Computed values

According to DD-PBE0 on HSE06 geometries, a pair made of an interstitial beryllium atom and boron substituting for gallium in gallium nitride (charge +1, spin 1/2, about Cs symmetry, nucleus: Ga with 4 N at 1.91 to 2.11 Å and 1 Be at 2.54 Å, 3.45 Å from the atom with the most spin, mean of 2 alike) (remark: this charge is never the stable one; the isotropic part lacks core polarization) has an isotropic hyperfine parameter a(⁶⁹Ga) of 28.0 MHz and a ⁶⁹Ga anisotropic hyperfine parameter b (A∥ = a + 2b) of 1.87 MHz.
According to DD-PBE0 on HSE06 geometries, cadmium substituting for gallium in monoclinic gallium(III) oxide (charge +1, spin 1, on the Ga site with 6 O at a mean 2.00 Å, about Cs symmetry, nucleus: Ga with 6 O at 1.93 to 2.04 Å, 2.01 Å from the atom with the most spin, mean of 2 alike) (remark: the isotropic part lacks core polarization) has an isotropic hyperfine parameter a(⁶⁹Ga) of -26.8 MHz and a ⁶⁹Ga anisotropic hyperfine parameter b (A∥ = a + 2b) of 0.17 MHz.